DFT results

Compound	Space group	System	Theory	Remark	Result
Y2Ir2In	No. 71	-	HISS	-	density of states within about 0.2 eV of the Fermi energy 0.410 states/eV per atom
WPt3	No. 221	in the WNi3 lattice	revTPSS	-	density of states within about 0.2 eV of the Fermi energy 1.082 states/eV per atom; average band velocity magnitude at EF 4.165 10⁵ m/s
CaCu2Ge2	No. 139	-	optB88-vdW	-	density of states within about 0.2 eV of the Fermi energy 0.305 states/eV per atom
SrLaAu2P2	No. 164	uniaxial [11-20] strain of -2.4%	optB88-vdW	-	density of states within about 0.2 eV of the Fermi energy 0.365 states/eV per atom
SnTaS3Se	No. 156	-	DFT-r2SCAN	-	density of states within about 0.2 eV of the Fermi energy 0.344 states/eV per atom
Ti2TaSn	No. 225	-	LAK	-	density of states within about 0.2 eV of the Fermi energy 0.836 states/eV per atom; average band velocity magnitude at EF 3.025 10⁵ m/s
BaZrSe3	Cmmm	on the lattice of BaZrS3	DFT-PBEsol	-	density of states within about 0.2 eV of the Fermi energy 0.081 states/eV per atom
Ba2Nb2Se2OF2	I4/mmm	-	PBEsol+SOC	doubtful	density of states within about 0.2 eV of the Fermi energy 0.489 states/eV per atom
LiMoOsAl	No. 216	+1.2% equibiaxial strain in (001)	r²SCAN+SOC	-	density of states within about 0.2 eV of the Fermi energy 0.106 states/eV per atom; energy relative to the unstrained structure 3.362 meV/atom; mean in-plane normal stress in the tension-positive convention 3.254 GPa
ScGe	Cmcm	-0.8% biaxial strain in the (001) plane	DFT-HSE06	-	density of states within about 0.2 eV of the Fermi energy 0.391 states/eV per atom; average band velocity magnitude at EF 5.886 10⁵ m/s; energy relative to the unstrained structure 1.551 meV/atom; mean in-plane normal stress in the tension-positive convention -1.741 GPa
MnRh2Al3	No. 123	+1.5% (001) biaxial strain, out-of-plane dimension fixed	DFT-PBEsol	-	density of states within about 0.2 eV of the Fermi energy 0.495 states/eV per atom; degree of spin polarisation around EF -61.82 %; largest atomic spin magnetic moment 1.791 μB; energy relative to the unstrained structure 8.022 meV/atom; mean in-plane normal stress in the tension-positive convention 6.319 GPa
ScLiGa2	No. 166	-	MS-PBEl	-	density of states within about 0.2 eV of the Fermi energy 0.339 states/eV per atom; average band velocity magnitude at EF 5.687 10⁵ m/s